{"compound": "ordered Si0.5Ge1.5N2O", "space_group": "P1, #1", "system": "neutral silicon antisite on the germanium site (site 1 of 3), 30-atom supercell, referenced to the pure elements", "method": "PBEsol", "formation energy [eV]": -2.62}
{"compound": "ordered Hf0.5Zr0.5O2", "space_group": "I41/a, #88", "system": "neutral zirconium antisite on the hafnium site, 24-atom supercell, referenced to the pure elements", "method": "r2SCAN+rVV10", "formation energy [eV]": 0.10}
{"compound": "Mg2CdZnO4", "space_group": "P3m1", "system": "neutral Zn vacancy, 32-atom cell, from the pure elements", "method": "SevenNet-l3i5 (machine-learned potential)", "formation energy [eV]": 5.36}
{"compound": "HgMnO3", "space_group": "Pm-3m", "system": "neutral Mn vacancy, 40-atom cell, from the pure elements", "method": "PBE", "formation energy [eV]": 6.96}
{"compound": "Zr2CN", "space_group": "P4/mmm, #123", "system": "neutral zirconium vacancy (next to 4 C and 2 N), 32-atom supercell, referenced to the pure elements", "method": "MACE-MPA-0 (machine-learned potential)", "formation energy [eV]": 6.24}
{"compound": "Zr3Se4Te2", "space_group": "P3m1, #156", "system": "neutral tellurium vacancy (site 1 of 2), 36-atom supercell, referenced to the pure elements", "method": "LDA", "remark": "doubtful: it includes the strain energy of another functional's geometry", "formation energy [eV]": 3.05}
{"compound": "Ga3SbAs2", "space_group": "P3m1, #156", "system": "neutral gallium vacancy (site 1 of 6), 48-atom supercell, referenced to the pure elements", "method": "vdW-DF", "remark": "doubtful: it includes the strain energy of another functional's geometry", "formation energy [eV]": 1.91}
{"compound": "Sc3InGa2N6", "space_group": "Cm, #8", "system": "neutral scandium vacancy (site 2 of 3), 24-atom supercell, referenced to the pure elements", "method": "MACE-MPA-0 (machine-learned potential)", "formation energy [eV]": 6.53}
{"compound": "TaSiCSn", "space_group": "Pmm2", "system": "neutral Sn vacancy, 32-atom cell, from the pure elements", "method": "PET-OMAD-S (machine-learned potential)", "formation energy [eV]": 0.34}
{"compound": "Mn2NH", "space_group": "R-3m, #166", "system": "neutral hydrogen vacancy, 28-atom supercell, referenced to the pure elements", "method": "r2SCAN", "remark": "doubtful", "formation energy [eV]": 0.09}
{"compound": "NbMoS2Se2", "space_group": "P3m1, #156", "system": "neutral selenium vacancy (next to 3 Nb), 24-atom supercell, referenced to the pure elements", "method": "PET-MAD-S 1.6 (machine-learned potential)", "remark": "doubtful: it includes the strain energy of another functional's geometry", "formation energy [eV]": 2.35}
{"compound": "PtPd5Si3", "space_group": "Cm", "system": "neutral Pd vacancy (site 3 of 3), 27-atom cell, from the pure elements", "method": "PET-OMAD-S (machine-learned potential)", "formation energy [eV]": 1.43}
{"compound": "AlBAs2", "space_group": "P-4m2, #115", "system": "neutral arsenic antisite on the aluminum site, 32-atom supercell, referenced to the pure elements", "method": "PBE+D3(BJ)", "remark": "doubtful: it includes the strain energy of another functional's geometry", "formation energy [eV]": 2.21}
{"compound": "ordered MgGe0.5Si0.5N2", "space_group": "Pc, #7", "system": "neutral magnesium vacancy (site 2 of 2), 32-atom supercell, referenced to the pure elements", "method": "PBE", "formation energy [eV]": 6.11}
{"compound": "InGa2Sb3", "space_group": "I-4m2, #119", "system": "neutral antimony vacancy (next to 4 Ga), 30-atom supercell, referenced to the pure elements", "method": "r2SCAN", "remark": "doubtful: it includes the strain energy of another functional's geometry", "formation energy [eV]": 3.50}
{"compound": "ordered InAl0.5Ga0.5S3", "space_group": "R3, #146", "system": "neutral gallium antisite on the indium site (site 2 of 2), 30-atom supercell, referenced to the pure elements", "method": "PBEsol+D3(BJ)", "remark": "doubtful: it includes the strain energy of another functional's geometry", "formation energy [eV]": 0.21}
{"compound": "SrRh2", "space_group": "Fd-3m", "system": "neutral C interstitial, 24-atom cell, Sr-rich", "method": "PBEsol", "remark": "doubtful", "formation energy [eV]": -0.22}
{"compound": "ordered Cd0.5Zn0.5SnO3", "space_group": "R3, #146", "system": "neutral tin antisite on the zinc site, 40-atom supercell, referenced to the pure elements", "method": "PBEsol", "remark": "doubtful", "formation energy [eV]": 1.10}
{"compound": "Fe2Ni3Zn", "space_group": "Pmmm, #47", "system": "neutral zinc antisite on the nickel site (next to 8 Fe and 4 Ni), 36-atom supercell, referenced to the pure elements", "method": "r2SCAN+rVV10", "remark": "doubtful: it includes the strain energy of another functional's geometry", "formation energy [eV]": 0.19}
{"compound": "ordered MgSe0.75Te0.25", "space_group": "Cm, #8", "system": "neutral magnesium vacancy (site 1 of 4), 32-atom supercell, referenced to the pure elements", "method": "PBEsol", "formation energy [eV]": 4.64}
{"compound": "Ge3N4", "space_group": "I-43d, #220", "system": "neutral hydrogen in an interstitial position, 28-atom supercell, Ge-rich conditions", "method": "r2SCAN", "remark": "doubtful: it includes the strain energy of another functional's geometry", "formation energy [eV]": 1.63}
{"compound": "Zn3SSeTe", "space_group": "P3m1", "system": "neutral Zn vacancy (next to 1 S and 3 Se), 36-atom cell, from the pure elements", "method": "r2SCAN+rVV10", "remark": "doubtful: it includes the strain energy of another functional's geometry", "formation energy [eV]": 3.36}
{"compound": "HfNb2VC4", "space_group": "R3m, #160", "system": "neutral vanadium vacancy, 32-atom supercell, referenced to the pure elements", "method": "MACE-MPA-0 (machine-learned potential)", "formation energy [eV]": 5.12}
{"compound": "luzonite Al0.25Ga0.75As", "system": "neutral hydrogen in an interstitial position, 64-atom supercell, referenced to the pure elements", "method": "PET-OMat-S (machine-learned potential)", "formation energy [eV]": 1.11}